Zn-Ti co-doped wurtzite AlN with 8.33% Zn and 8.33% Ti on the cation sites, (0001) film, -1% biaxial strain, Al₄₀Zn₄Ti₄N₄₈ SQS cell, homogeneous polarization switching via the h-BN-like structure; LDA (remark: not checked against measurements); polarization switching barrier: 400.3 meV per formula unit; energy difference between the reversed and initial states at fixed dopant positions: 3.5 meV per formula unit; ½ΔP on switching, c-axis component: 136.9 μC cm⁻²
Mg-Ti co-doped wurtzite GaN with 16.7% Mg and 16.7% Ti on the cation sites, (0001) film, biaxial strain ε = 0%, one Ga₃₂Mg₈Ti₈N₄₈ quasirandom cell, lowest-lying unconstrained +P to −P path found, 48 f.u.; LDA (remark: not checked against measurements); polarization switching barrier: 94.0 meV per formula unit
Li-P co-doped wurtzite AlN with 8.33% Li and 8.33% P on the cation sites, σ = 0, Al₄₀Li₄P₄N₄₈ SQS (one configuration), lowest path found for P reversal of 48 f.u., no constraint on the path; LDA (remark: not checked against measurements); polarization switching barrier: 63.5 meV per formula unit
polar o-Hf₀.₅Zr₀.₅O₂ co-doped on the cation sublattice with Ba (3.12%) and Ta (6.25%), fully relaxed at zero stress, one Zr₁₅Hf₁₄Ta₂BaO₆₄ special quasirandom structure, uniform switching path that exchanges the polar and spacer layers; r2SCAN (remark: not checked against measurements); polarization switching barrier: 51.4 meV per formula unit; energy difference between the reversed and initial states at fixed dopant positions: -0.2 meV per formula unit; ½ΔP on switching, c-axis component: 51.4 μC cm⁻²
Mg-doped polar orthorhombic ZrO₂ (Pca2₁) with Mg on 6.25% of cation sites and charge-compensating vacancies on 3.12% of O sites, (001) film, biaxial strain ε = +2%, one Zr₃₀Mg₂O₆₂ quasirandom cell, lowest-lying unconstrained +P to −P path found, 32 f.u.; r2SCAN+rVV10 (remark: not checked against measurements); polarization switching barrier: 10.9 meV per formula unit
Mg-doped polar orthorhombic HfO₂ (Pca2₁) with Mg on 3.12% of cation sites and charge-compensating vacancies on 1.56% of O sites, (001) film, biaxial strain ε = +2%, one Hf₃₁MgO₆₃ quasirandom cell, lowest-lying unconstrained +P to −P path found, 32 f.u.; r2SCAN+rVV10 (remark: not checked against measurements; the path passes a structure below both polar states; its saddle is one of uniform reversal); polarization switching barrier: 17.4 meV per formula unit
polar orthorhombic (Pca21) ZrO2 with Ba on 6.25% of the cation sites and compensating vacancies on 3.12% of the O sites, (111) film at -2% biaxial strain, one quasi-random Zr30Ba2O62 cell, lowest unconstrained path found for polarization reversal in 32 formula units; HSE06 on r2SCAN+rVV10 geometries (remark: not checked against measurements; the path passes a structure below both polar states); polarization switching barrier: 24.8 meV per formula unit
polar o-Hf₀.₅Zr₀.₅O₂ co-doped on the cation sublattice with Sc (3.12%) and P (3.12%), σ = 0, Hf₁₅Zr₁₅ScPO₆₄ SQS (one configuration), lowest path found for P reversal of 32 f.u., no constraint on the path; PBEsol (remark: not checked against measurements); polarization switching barrier: 35.6 meV per formula unit
polar orthorhombic ZrO₂ (space group Pca2_1) with 6.25% of the cations replaced by Sc and 3.12% of the anions replaced by H, σ = 0, Zr₃₀Sc₂O₆₂H₂ SQS (one configuration), lowest path found for P reversal of 32 f.u., no constraint on the path; HSE06 on r2SCAN+rVV10 geometries (remark: not checked against measurements; its saddle is one of uniform reversal); polarization switching barrier: 39.4 meV per formula unit
polar o-HfO₂ co-doped on the cation sublattice with Y (9.38%) and V (9.38%), zero stress, one Hf₂₆Y₃V₃O₆₄ SQS supercell, coherent switching path through the t-phase; HSE06 on r2SCAN+rVV10 geometries (remark: not checked against measurements); polarization switching barrier: 43.5 meV per formula unit
Nd-doped polar orthorhombic HfO₂ (Pca2₁) with Nd on 6.25% of cation sites and charge-compensating vacancies on 1.56% of O sites, Hf₃₀Nd₂O₆₃ SQS (one configuration), (001) film strained biaxially by 0%, collective polarization reversal, o-t-o path; r2SCAN+rVV10 (remark: not checked against measurements; the tetragonal structure is distorted); polarization switching barrier: 68.7 meV per formula unit; energy difference between the reversed and initial states at fixed dopant positions: 35.9 meV per formula unit; ½ΔP on switching, c-axis component: 48.4 μC cm⁻²
Sc-doped polar orthorhombic HfO₂ (Pca2₁) with Sc on 12.5% of cation sites and charge-compensating vacancies on 3.12% of O sites, (001)-oriented film at -2% epitaxial strain, biaxial, one Hf₂₈Sc₄O₆₂ special quasirandom structure, uniform switching in which polar layers become spacers and vice versa; r2SCAN (remark: not checked against measurements); polarization switching barrier: 67.3 meV per formula unit; energy difference between the reversed and initial states at fixed dopant positions: 36.3 meV per formula unit; ½ΔP on switching, c-axis component: 48.0 μC cm⁻²
polar orthorhombic (Pca21) HfO2 with Al on 3.12% of the cation sites and P on 3.12% of the cation sites, stress-free, one quasi-random Hf30AlPO64 cell, lowest unconstrained path found for polarization reversal in 32 formula units; PBEsol (remark: not checked against measurements; a more distorted form of the stress-free polar phase is lower); polarization switching barrier: 25.1 meV per formula unit
polar orthorhombic (Pca21) HfO2 with Gd on 6.25% of the cation sites and compensating vacancies on 1.56% of the O sites, (111) film at -3% biaxial strain, one quasi-random Hf30Gd2O63 cell, uniform polarization reversal through the tetragonal structure; r2SCAN+rVV10 (remark: not checked against measurements); polarization switching barrier: 47.1 meV per formula unit; energy difference between the reversed and initial states at fixed dopant positions: 29.4 meV per formula unit; ½ΔP on switching, c-axis component: 52.6 μC cm⁻²; out-of-plane component of the spontaneous polarization (Ps): 31.7 μC cm⁻²
wurtzite AlN with Mg on 16.7% of the cation sites and Si on 16.7% of the cation sites, (0001) film at 0% biaxial strain, one quasi-random Al32Mg8Si8N48 cell, uniform polarization reversal through the layered hexagonal structure; r2SCAN (remark: not checked against measurements); polarization switching barrier: 438.6 meV per formula unit; energy difference between the reversed and initial states at fixed dopant positions: 1.1 meV per formula unit; ½ΔP on switching, c-axis component: 134.2 μC cm⁻²
anion-substituted WZ Zn₀.₆₇Mg₀.₃₃O ([S] = 8.33% of anions), σ = 0, Zn₃₂Mg₁₆O₄₄S₄ SQS (one configuration), lowest path found for P reversal of 48 f.u., no constraint on the path; r2SCAN (remark: not checked against measurements); polarization switching barrier: 54.2 meV per formula unit
polar o-HfO₂ (Pca21) with 12.5% La on the cation sublattice, 3.12% compensating vacancies on the O sublattice and sequential dopant filling of neighboring cation planes normal to the a axis, lowest unconstrained ferroelectric switching pathway identified for 32 f.u., Hf₂₈La₄O₆₂ supercell, zero external stress; r2SCAN (remark: not checked against measurements); polarization switching barrier: 52.0 meV per formula unit
polar orthorhombic (Pca21) HfO2 with Y on 12.5% of the cation sites and compensating vacancies on 3.12% of the O sites, (111) film at 0% biaxial strain, one quasi-random Hf28Y4O62 cell, uniform polarization reversal with the polar and spacer layers swapping roles; HSE06 on r2SCAN+rVV10 geometries (remark: not checked against measurements); polarization switching barrier: 48.2 meV per formula unit
polar orthorhombic (Pca21) Hf0.5Zr0.5O2 with Zn on 3.12% of the cation sites and compensating vacancies on 1.56% of the O sites, (001) film at 0% biaxial strain, one quasi-random Zr16Hf15ZnO63 cell, uniform polarization reversal with oxygen crossing the cation planes, through Pbcm; PBEsol (remark: not checked against measurements); polarization switching barrier: 145.7 meV per formula unit; energy difference between the reversed and initial states at fixed dopant positions: 0.6 meV per formula unit; ½ΔP on switching, c-axis component: 66.3 μC cm⁻²
wurtzite-type GaN with indium substituted on 8.33% of the cation sites, (0001) film, biaxial strain ε = 0%, one Ga₄₄In₄N₄₈ quasirandom cell, lowest-lying unconstrained +P to −P path found, 48 f.u.; PBEsol (remark: not checked against measurements); polarization switching barrier: 112.1 meV per formula unit
wurtzite AlN with Zn on 8.33% of the cation sites and Hf on 8.33% of the cation sites, (0001) film at +2% biaxial strain, one quasi-random Al40Zn4Hf4N48 cell, uniform polarization reversal through the layered hexagonal structure; r2SCAN+rVV10 (remark: not checked against measurements); polarization switching barrier: 228.7 meV per formula unit; energy difference between the reversed and initial states at fixed dopant positions: -0.4 meV per formula unit; ½ΔP on switching, c-axis component: 115.2 μC cm⁻²
wurtzite AlN with Ca on 8.33% of the cation sites and Zr on 8.33% of the cation sites, (0001) film at -1% biaxial strain, one quasi-random Al40Ca4Zr4N48 cell, lowest unconstrained path found for polarization reversal in 48 formula units; r2SCAN (remark: not checked against measurements); polarization switching barrier: 71.5 meV per formula unit
Sc-doped polar orthorhombic HfO₂ (Pca2₁) with Sc on 6.25% of cation sites and charge-compensating vacancies on 1.56% of O sites, (111)-oriented film at +2% epitaxial strain, biaxial, one Hf₃₀Sc₂O₆₃ special quasirandom structure, uniform switching in which polar layers become spacers and vice versa; r2SCAN+rVV10 (remark: not checked against measurements; another path to the same state is lower); polarization switching barrier: 75.3 meV per formula unit
polar orthorhombic (Pca21) HfO2 with Ce on 12.5% of the cation sites, (111) film at 0% biaxial strain, one quasi-random Hf28Ce4O64 cell, lowest unconstrained path found for polarization reversal in 32 formula units; r2SCAN (remark: not checked against measurements); polarization switching barrier: 55.6 meV per formula unit